When hexagonal LiTi5Sb3 (P63/mcm, no. 193) is calculated with r2SCAN, the density ρ is 6.30 g/cm³, the formation energy ΔE_cp relative to the most competing phases is 105 meV per atom, the atomisation energy per atom is 4.10 eV/atom and the total DOS at the Fermi energy is 0.47 per eV per atom.
When tetragonal YPd5Tl2 (I4/mmm, no. 139) is calculated with r2SCAN, the density ρ is 10.43 g/cm³, the formation energy ΔE_cp relative to the most competing phases is 129 meV per atom, the atomisation energy per atom is 4.03 eV/atom and the total DOS at the Fermi energy is 0.22 per eV per atom.